First-principles data

## Sc(SO₄)Cl in P4/nmm
the Bethe-Salpeter equation (on r2SCAN's bands) results
total oscillator strength per unit volume of the lowest-energy bright exciton: 3.06 per nm³
ΔEST: 132.8 meV
oscillator strength f of the lowest-energy bright exciton, maximized over light polarization: 9.2 per nm³
BSE-calculated electron–hole binding energy of the lowest-lying spin-singlet exciton: 1.597 eV
E(first bright exciton) − E(S1): 176 meV
energy of the first non-dark singlet exciton relative to the lowest singlet: 176 meV

## indium trichloride (InCl₃) in P6₃/mmc
the Bethe-Salpeter equation (on r2SCAN's bands) results
total oscillator strength per unit volume of the lowest-energy bright exciton: 0.53 per nm³
ΔEST: 149.3 meV
oscillator strength f of the lowest-energy bright exciton, maximized over light polarization: 0.8 per nm³
BSE-calculated electron–hole binding energy of the lowest-lying spin-singlet exciton: 1.633 eV
offset of the lowest optically bright exciton above S1: 926 meV

## Na₂(OH)Br in P2₁/m
the Bethe-Salpeter equation (on r2SCAN's bands) results
total oscillator strength per unit volume of the lowest-energy bright exciton: 1.93 per nm³
oscillator strength f of the lowest-energy bright exciton, maximized over light polarization: 5.8 per nm³
BSE-calculated electron–hole binding energy of the lowest-lying spin-singlet exciton: 0.756 eV
E(first bright exciton) − E(S1): 0.000 meV

## rubidium hexahydroxostannate(IV) (Rb₂Sn(OH)₆) in R-3
the Bethe-Salpeter equation (on r2SCAN's bands) results
total oscillator strength per unit volume of the lowest-energy bright exciton: 1.42 per nm³
ΔEST: 341.5 meV
oscillator strength f of the lowest-energy bright exciton, maximized over light polarization: 4.3 per nm³
BSE-calculated electron–hole binding energy of the lowest-lying spin-singlet exciton: 0.893 eV
E(first bright exciton) − E(S1): 155 meV
energy of the first non-dark singlet exciton relative to the lowest singlet: 155 meV

## KSb(PO₄)₂ in R-3
the Bethe-Salpeter equation (on r2SCAN's bands) results
total oscillator strength per unit volume of the lowest-energy bright exciton: 0.13 per nm³
ΔEST: 228.6 meV
oscillator strength f of the lowest-energy bright exciton, maximized over light polarization: 0.2 per nm³
BSE-calculated electron–hole binding energy of the lowest-lying spin-singlet exciton: 1.363 eV
E(first bright exciton) − E(S1): 202 meV

## Cs₃H(SH)₂ in C2/m
the Bethe-Salpeter equation (on r2SCAN's bands) results
total oscillator strength per unit volume of the lowest-energy bright exciton: 0.23 per nm³
ΔEST: 273.0 meV
oscillator strength f of the lowest-energy bright exciton, maximized over light polarization: 0.7 per nm³
BSE-calculated electron–hole binding energy of the lowest-lying spin-singlet exciton: 0.564 eV
E(first bright exciton) − E(S1): 117 meV
energy of the first non-dark singlet exciton relative to the lowest singlet: 117 meV

## Cs₃Mg₂Cl₇ in I4/mmm
the Bethe-Salpeter equation (on r2SCAN's bands) results
total oscillator strength per unit volume of the lowest-energy bright exciton: 2.56 per nm³
ΔEST: 182.1 meV
oscillator strength f of the lowest-energy bright exciton, maximized over light polarization: 3.8 per nm³
BSE-calculated electron–hole binding energy of the lowest-lying spin-singlet exciton: 0.886 eV
E(first bright exciton) − E(S1): 0.000 meV
energy of the first non-dark singlet exciton relative to the lowest singlet: 0.000 meV